{"compound": "reaction RuCp2* + O* → Ru(Cp)* + cyclo[CH(O)CHCHCHCH]* on Ru(10-11)", "method": "harmonic transition-state theory on rev-vdW-DF2", "remark": "this method missed its lab check on barriers; the path may rise further; only an estimate, as no saddle converged", "log10 of the forward rate coefficient in s⁻¹ per surface site at 200 °C, for unit coverages of the reactants": 0.1, "log10 of the forward rate coefficient in s⁻¹ per surface site at 300 °C, for unit coverages of the reactants": 2.2, "log10 of the forward rate coefficient in s⁻¹ per surface site at 400 °C, for unit coverages of the reactants": 3.7, "log10(k_rev/s⁻¹) at 300 °C, per site at unit coverages": -12.8}
{"compound": "reaction MoH2Cp2* → MoH2(cyclo[CCHCHCHCH])(Cp)* + H* on Mo(110) precovered with 11.4 NH per nm²", "system": "surface cell area 1.75 nm²", "method": "harmonic transition-state theory on RPBE//rev-vdW-DF2", "remark": "it may split as it lands; the layer rearranges into a higher form than its reference, and a lower one may exist; the barrier may be too low, as DFT didn't follow the whole path; may be too fast, as any rise to the separated fragments isn't counted; the reactant is unbound in this method, so this means little", "log10 k_fwd (s⁻¹) at 200 °C": -16.1, "log10 k_fwd (s⁻¹) at 300 °C": -11.1, "log10 k_fwd (s⁻¹) at 400 °C": -7.6}